Computed values

Mg4CdO5 in Immm, (010) surface, 4.3 Å film
functional: LDA
ionisation energy: 5.40 eV

MgZn2O3 in Cmc21, (100) surface, 9.7 Å film
functional: PBEsol
ionisation energy: 6.42 eV

In2SeS in Pmn21, (100) surface, 6.1 Å film
functional: BLYP+D3
ionisation energy: 4.86 eV

TiSiC2 in #160, (11-20) surface, 9.5 Å thick film
functional: HSE06
ionisation energy: 4.68 eV